First-principles data

When the band of the antisymmetric deformation of CH3 bonded to N (12 modes per cell) at the reacting site after the step Zn-O-H* + Hf(NMe2)4 → Zn-O-Hf(NMe2)3* + HNMe2 (earlier: ZnMe2 binds at O-H and loses Me as CH4, then H2O replaces the grafted group's Me with OH, releasing CH4) on α-cristobalite SiO2(101) surface with 4.9 single silanol groups per nm² (1.6 nm² surface cell) is calculated with r²SCAN+rVV10 (remark: such values missed their lab check in r2SCAN+rVV10; the product may have lower forms), the harmonic wavenumber of the lowest mode in the band is 1447 cm⁻¹, the ν̃_harm of the band's highest-wavenumber component is 1509 cm⁻¹, the harmonic wavenumber ν̃ probed by a surface-normal electric field is 1486 cm⁻¹ and the harmonic vibrational wavenumber for polarisation in the surface plane is 1481 cm⁻¹.